DFT results

Task: estimate the SCAN result for cubic Pb3BeS4 (space group P-43m, cubic).
Answer: formation energy per atom -0.47 eV per atom

Q: What does PET-OMat-S (machine-learned potential) give for tetragonal Ir8Ti (space group I4/mmm, tetragonal)?
A: The formation energy per atom is -0.27 eV per atom.

Q: What does r2SCAN+D3(BJ)-ATM give for a sheet of Sn2Mo2S5Se3 (space group Cm) (1 layer)?
A: The formation energy per atom is -0.45 eV per atom.

Task: estimate the LAK result for hexagonal NiPt4La (space group P6/mmm, hexagonal) (remark: doubtful: it includes the strain energy of another functional's geometry).
Answer: formation energy per atom -0.78 eV per atom